Formula & Space group & Case & Method & Remark & Result \\
\hline
orthorhombic Ca$_{3}$AsSb & Pmm2 & La substitutional on Ca (6-fold site), with 8.33% lanthanum and -1% equibiaxial strain parallel to (001) in the ordered crystal's frame & rSCAN & doubtful: the moment doesn't fit the electron count, so bands are partly filled on this k-mesh & total magnetization of the cell 0.846 μ_B; maximum local spin moment 0.073 μ_B \\
trigonal ordered MoSe$_{1.5}$Te$_{0.5}$ & P3m1 & Bi substitutional on Se (site 3 of 3), -1.5% biaxial strain in the (0001) plane, 1/12 doping & PBE0 & doubtful & total magnetization of the cell 0.000 μ_B; maximum local spin moment 0.000 μ_B \\
orthorhombic magnesium silicon nitride & - & B substitutional on Si, B doping level: 25% & revPBE & - & total magnetization of the cell 0.998 μ_B; maximum local spin moment 0.095 μ_B \\
monoclinic ordered Ta$_{0.75}$Nb$_{0.25}$NO & Cm & Mo substitutional on Ta (site 1 of 3), 1 in every 12 substituted & r2SCAN & - & total magnetization of the cell 1 μ_B \\
Cd2ZnS3 & Imm2 & neutral Zn vacancy, 30-atom cell & PBE & doubtful: the moment doesn't fit the electron count, so bands are partly filled on this k-mesh & total magnetization of the cell 1.054 μ_B; maximum local spin moment 0.129 μ_B \\
rhombohedral scandium trichloride & R$\bar{3}$ & neutral Sc vacancy defect, +1.5% biaxial strain in the (0001) plane, 32-atom supercell & PBE+D3(BJ) & - & total magnetization of the cell 3 μ_B; maximum local spin moment 0.388 μ_B \\
monoclinic titanium(IV) bromide & C2/c & S substitutional on Br (1-fold site), S doping level: 6.25% & PBE+D3(BJ) & - & total magnetization of the cell 1 μ_B; maximum local spin moment 0.372 μ_B \\
orthorhombic ordered In$_{0.5}$Al$_{0.5}$As$_{0.25}$Sb$_{0.75}$ & Pmm2 & Ti substitutional on In (next to 4 Sb), Ti doping level: 25% & r2SCAN & - & total magnetization of the cell 1 μ_B; maximum local spin moment 0.925 μ_B \\
rhombohedral ordered Ba$_{0.5}$Sr$_{0.5}$F$_{2}$ & R$\bar{3}$m & K substitutional on Ba, 1 in every 4 substituted & WC & doubtful & total magnetization of the cell 0.990 μ_B \\
rhombohedral ordered In$_{0.5}$Al$_{0.5}$P$_{0.5}$Sb$_{0.5}$ & R3m & neutral In vacancy defect, 28-atom supercell & B3LYP & doubtful & total magnetization of the cell 3 μ_B \\
orthorhombic NaCoF$_{4}$ & Cmmm & O substitutional on F (next to 1 Co), O doping level: 12.5% & PBEsol & - & total magnetization of the cell 7 μ_B; maximum local spin moment 2.725 μ_B \\
cubic Rb$_{2}$MoAgCl$_{6}$ & Fm$\bar{3}$m & S substitutional on Cl, 1 in every 18 substituted & PBEsol & - & total magnetization of the cell 8 μ_B; maximum local spin moment 2.377 μ_B \\
GeCrTe$_{3}$ & - & Sc substitutional on Cr in a sheet, 1 in every 6 substituted & PBEsol & - & total magnetization of the cell 15 μ_B; maximum local spin moment 3.373 μ_B \\
CoSbS & P213 & neutral Sb vacancy, 24-atom cell & r2SCAN & - & total magnetization of the cell 3 μ_B; maximum local spin moment 0.867 μ_B \\
orthorhombic Sc$_{4}$Al$_{3}$N$_{7}$ & Immm & C substitutional on N (next to 6 Al), C doping level: 14.3% & PBE & doubtful & total magnetization of the cell 0.259 μ_B; maximum local spin moment 0.112 μ_B \\
Co4Pd3 & C2/m & Cu substituting for Pd (site 2 of 2), 11.1% Cu & PBEsol & - & total magnetization of the cell 23.43 μ_B; maximum local spin moment 1.831 μ_B \\